Computed values

* gas-phase dissociative ionization e⁻ + IrCp(NCMe) → IrCp⁺ + MeCN + 2 e⁻, NCMe: acetonitrile: B2GP-PLYP-D3(BJ)//ωB97X-D3(BJ) (remark: not checked against measurements) thermodynamic threshold (T = 0 K) 8.25 eV
* gas-phase electron-impact dissociative ionization ZrCl₃(NC₄H₈) + e⁻ → NC₄H₈⁺ (rearranged) + ZrCl₃ + 2e⁻, ligand: pyrrolidino: B2GP-PLYP-D3(BJ)//ωB97X-D3(BJ) (remark: not checked against measurements) thermodynamic threshold (T = 0 K) 9.18 eV
* gas-phase dissociative electron attachment e⁻ + Rh(Me-amd)(C2H4)2 → Rh(C2H4)2⁻ + Me-amd, Me-amd: N,N'-dimethylacetamidinato: ωB97M-V//ωB97X-D3(BJ) (remark: not checked against measurements) thermodynamic threshold (T = 0 K) 2.25 eV
* electron-induced loss of a singly charged oxygen cation from gas-phase SiH₃O leaving neutral SiH₃ and 2 free electrons, parent molecule: siloxy radical: ωB97M-V//ωB97X-D3(BJ) (remark: not checked against measurements; unsure, as CCSD(T) disagrees) thermodynamic threshold (T = 0 K) 18.44 eV